First-principles data

Task: estimate the r²SCAN result for Li2O (lithium oxide) [Pnma, orthorhombic].
Answer: electrons per atom (filled shells, O 2p) 5.5 and band centre from the valence band top (filled shells, O 2p) -1.40 eV

Task: estimate the r²SCAN+rVV10 result for AgAlGeTe4 [I-4, tetragonal].
Answer: electrons per atom (filled shells, Te 5s) 1.8, band centre from the valence band top (filled shells, Te 5s) -11.00 eV, electrons per atom (filled shells, Te 5p) 4.3 and band centre from the valence band top (filled shells, Te 5p) -2.48 eV

Task: estimate the r²SCAN result for Pd2AuZn6 [P-62m].
Answer: electrons per atom (filled shells, Pd 4d) 9.6, band centre from the Fermi level (filled shells, Pd 4d) -3.35 eV, electrons per atom (filled shells, Au 5d) 9.8, band centre from the Fermi level (filled shells, Au 5d) -5.40 eV, electrons per atom (filled shells, Zn 3d) 10 and band centre from the Fermi level (filled shells, Zn 3d) -7.66 eV

Q: What does r²SCAN+rVV10 give for La8Sn3Te4S [R-3m, rhombohedral]?
A: The electrons per atom (filled shells, La 5d) is 2.0, the band centre from the Fermi level (filled shells, La 5d) is -2.54 eV, the electrons per atom (filled shells, La 4f) is 0.1, the band centre from the Fermi level (filled shells, La 4f) is -1.86 eV, the electrons per atom (filled shells, Sn 5s) is 1.3 and the band centre from the Fermi level (filled shells, Sn 5s) is -6.84 eV.